## low-density amorphous InGaZnO4 (5.24 g/cm³), metal atom (of those within 4 Å) whose 1s level changes most at an O vacancy (charge +2)
DFT (r2SCAN) results
remark: such values missed their lab check; a learned potential made the glass; some sites aren't minima in HSE06; most sites include a lasting rearrangement of the glass
size of the quadrupole coupling C_Q of ⁶⁷Zn (mean over 21 sites where that is Zn): 41.0 MHz
size of the quadrupole coupling C_Q of ⁶⁷Zn (lowest of 21 sites where that is Zn): 13.3 MHz
size of the quadrupole coupling C_Q of ⁶⁷Zn (highest of 21 sites where that is Zn): 57.5 MHz
scatter (1σ) of the size of the quadrupole coupling C_Q of ⁶⁷Zn (over 21 sites where that is Zn): 14.2 MHz
size of the quadrupole coupling C_Q of ⁶⁷Zn (mean over the 12 sites where it's bonded to 3 O): 51.2 MHz

## β-phase ZrF4(-111), ligand transfer F* + Ga(NMe2)3 → NMe2* + GaF(NMe2)2, which hands NMe2 to a top Zr atom (originally bonded to 6 F), 1.80 nm² cell
r2SCAN+rVV10 results
remark: not checked against measurements
adsorption energy before reaction (negative if bound): -1.64 eV
reaction energy (from the separated reactants to the separated products): 0.07 eV
reaction energy (from the separated reactants to the adsorbed products, before desorption): -1.07 eV
desorption energy of the gaseous product: 1.14 eV

## HF-mediated Ge–Si bond scission in the SiGe model cluster Ge(SiH3)(OH)2-SiH3 in water, 2 further explicit waters, etchant at 1 mol/L, an alternative to the lowest path found, direct path with no adduct
LC-ωPBE-D3(BJ)/SMD//B3LYP-D4 results
remark: this method missed its lab check; ωB97M-V's barriers for Ge and SiGe are far above those from measured etch rates
Gibbs energy barrier at 25 °C (largest rise from the reactants or any minimum reached first): 175.1 kJ/mol

## fluorinated (-111) face of monoclinic-phase HfO2 carrying 18.3 fluorine atoms per square nanometer, surface F atom (bonded to Hf, and to Mo of the adsorbate; level with the adsorbate-free surface's top heavy atom) beside intact adsorbed MoOCl4, coverage 0.76 per nm²
HSE06 ΔSCF on r2SCAN+rVV10 geometries results
remark: its lab check passed, but had no case like this; the surface is metastable, as it has a lower form
core-level F 1s binding energy (from the vacuum level of the adsorbate-free surface, calibrated to one measured line): 691.33 eV